Computed values

With AMSET without the carriers' screening of phonons (r2SCAN's bands fitted to HSE06's, with spin-orbit coupling), we obtain for AgInTe4Zn2 in I-42m, tetragonal a polar optical phonon (POP) fraction of intrinsic hole scattering at 600 K of 93 %, an AMSET peak σS² along the most favorable axis divided by σS² along the least favorable axis at equal p-type doping and 600 K of 1.0, a p-type PF_max (AMSET, best axis, 600 K) of 14.7 μW/(cm K²), an electrical conductivity σ computed with AMSET for 10¹⁹ cm⁻³ hole doping at 600 K of 52 S/cm and a μ_p from AMSET at 600 K and 10¹⁹ holes/cm³ of 32 cm²/(V s).

With DFT-r2SCAN, we obtain for BaMg3N4Ti in Cm, monoclinic a formation energy of -1.20 eV atom⁻¹.

Calculations on Ni2PtY6 in Immm, orthorhombic with DFT-r2SCAN yield a formation energy of -0.47 eV atom⁻¹.

Calculations on ordered Sr0.5Ca0.5O2 in C2/m, monoclinic with r2SCANh yield a volume of 12.9 Å³/atom.

With r2SCAN+rVV10, we obtain for HgIn2S4 in Fd-3m, cubic a net spin moment of 0.00 Bohr magnetons per atom.

Calculations on Au2Ca in Imma, orthorhombic with r2SCAN+rVV10 yield a mass density of 10.96 g/cm³, a formation energy ΔE_cp relative to the most competing phases of -21 meV/atom, an E_coh per atom of 4.00 eV atom⁻¹ and an electronic DOS g(E_F) of 0.30 per eV per atom.

Calculations on ordered MgSn0.5Si0.5P2 in I-4, tetragonal with DFT-r2SCAN yield a formation energy of -0.47 eV atom⁻¹.

With DFT-r2SCAN, we obtain for CGaTi3 in Cmcm, orthorhombic a rigidity modulus of 115 GPa and a Young modulus of 278 GPa.

With DFT-r2SCAN, we obtain for CuPd2Si4 in R-3m, rhombohedral a volume of 15.1 Å³/atom.

With Boltzmann equation in r2SCAN, we obtain for La2OSn in P4/nmm, tetragonal an off-diagonal share of the lattice thermal conductivity at 300 K from r2SCAN Boltzmann transport of 1.62 % and a ⟨Γ/ω⟩ (phonon BTE, r2SCAN, 300 K) of 1.31 %.

With DFT-r2SCAN, we obtain for the (110) surface plane of CuS8Sn4 in F-43m, cubic a surface energy per unit area of 0.19 J m⁻².

Calculations on GaO9P3 in Cc, monoclinic with DFT-r2SCAN yield a formation energy of -2.28 eV atom⁻¹.